DFT results

At the PBEsol level, the neutral point defect V_O (site 1 of 2) in ordered Ba0.5Sr0.5WO4 in I-4m2, No. 119 (36-atom supercell) (remark: doubtful) shows a calculated largest spacing between adjacent energy levels near the Fermi level of 2.335 eV. According to HSE06, FeLi2Br4 in Cmmm, No. 65 (remark: doubtful) has a calculated largest spacing between adjacent energy levels near the Fermi level of 3.327 eV. According to DD-r2SCANH, Zn5MgS5Se in Cm, No. 8 has a calculated largest spacing between adjacent energy levels near the Fermi level of 3.554 eV and a calculated HOMO-LUMO gap of 3.554 eV. At the HSE12 level, the neutral point defect V_Sr (site 2 of 2) in FeSr4SbO8 in Cmmm, No. 65 (28-atom supercell) (remark: not the ground state) shows a calculated largest spacing between adjacent energy levels near the Fermi level of 1.715 eV, a calculated HOMO-LUMO gap of 1.715 eV, a net spin magnetic moment per cell of 8 μ_B and a largest atomic spin magnetic moment of 3.582 μ_B. According to BLYP, the point defect In_Ge (3-fold site) in ordered HfGe1.5Si0.5N4 in Cm, No. 8 (substituted fraction x = 1/6) (remark: doubtful: the moment doesn't fit the electron count, so bands are partly filled on this k-mesh) has a calculated largest spacing between adjacent energy levels near the Fermi level of 1.576 eV and a calculated HOMO-LUMO gap of 0.000 eV. According to HSE06, Sn3Ge3Se2Te4 in P1, No. 1 has a calculated largest spacing between adjacent energy levels near the Fermi level of 0.576 eV and a calculated HOMO-LUMO gap of 0.576 eV. At the evGW@r2SCAN level, SrHfO3 (strontium hafnate) in R-3c, No. 167 shows a calculated largest spacing between adjacent energy levels near the Fermi level of 6.263 eV and a calculated HOMO-LUMO gap of 6.263 eV. Experiment gives SrHfO3 (cubic perovskite, Pm-3m) a band gap of 6.1 eV. According to HSE06, the neutral point defect V_Na (site 2 of 2) in MnPbNa2Br6 in R3, No. 146 (30-atom supercell) has a calculated largest spacing between adjacent energy levels near the Fermi level of 3.482 eV, a calculated HOMO-LUMO gap of 0.000 eV, a net spin magnetic moment per cell of 14 μ_B and a largest atomic spin magnetic moment of 4.562 μ_B. According to HSE06, Lu substituting for Hf (site 2 of 2) in Sr3CaHf4O12 in Pm (1 in 8) has a calculated largest spacing between adjacent energy levels near the Fermi level of 5.549 eV, a calculated HOMO-LUMO gap of 0.000 eV, a net spin magnetic moment per cell of 1 μ_B and a largest atomic spin magnetic moment of 0.197 μ_B. At the HSE06 level, the point defect Se_S in ZnHg2STe2 in I-4m2, No. 119 (substituted fraction x = 1/5) shows a calculated largest spacing between adjacent energy levels near the Fermi level of 0.523 eV and a calculated HOMO-LUMO gap of 0.523 eV. According to r2SCAN, the point defect O_N (next to 3 In, 1 Sc and 2 Y) in In3Sc2YN6 in Cm, No. 8 (with 8.33% oxygen) has a calculated largest spacing between adjacent energy levels near the Fermi level of 1.325 eV and a calculated HOMO-LUMO gap of 0.000 eV. According to HSE12, the point defect Cr_Si in β-yttrium pyrosilicate (with 16.7% chromium) has a calculated largest spacing between adjacent energy levels near the Fermi level of 4.869 eV, a calculated HOMO-LUMO gap of 4.869 eV, a net spin magnetic moment per cell of 2 μ_B and a largest atomic spin magnetic moment of 1.633 μ_B.